DFT results

Ir2Au5 (No. 12) by DFT-r2SCAN -> ⟨d⟩ from the Au site to its 12 NNs 2.876 angstrom